r2SCAN+U predicts that KAgPuCl6 (space group P-31c) has a VBM-referenced center of mass of the occupied Pu 5f partial DOS of -2.37 eV, a 3p orbital population per Cl atom (occupied states) of 5.4 and a VBM-referenced center of mass of the occupied Cl 3p partial DOS of -2.36 eV.
r2SCAN+rVV10 predicts that Ag1 Br6 Ti1 Tl1 (space group P312, no. 149) has a VBM-referenced center of mass of the occupied Ti 3d partial DOS of -3.27 eV, a 4p orbital population per Br atom (occupied states) of 5.4 and a VBM-referenced center of mass of the occupied Br 4p partial DOS of -2.62 eV.